the Mo vacancy at the Si-terminated C11b MoSi$_2$(112) surface (lowest-energy surface reconstruction found within the (1×1) cell) was studied in PBEsol + transition-state theory with r2SCAN vibrations (remark: the same calculation in r2SCAN missed its lab check on pure metals' adatoms; its lowest form is Si vacancy plus Mo vacancy plus Si adatom; a lower path may exist; a lower form of the defect may exist; may depend on the cell's size; this form of the face wouldn't be stable in equilibrium; may not be converged with the cell's size), where its log10 surface mass diffusivity δD [cm³/s], stoichiometric crystal, across [11-1], 100 °C equals -85.0, its log10 surface mass diffusivity δD [cm³/s], stoichiometric crystal, across [11-1], 300 °C equals -57.8 and its log10 surface mass diffusivity δD [cm³/s], stoichiometric crystal, across [11-1], 400 °C equals -50.3.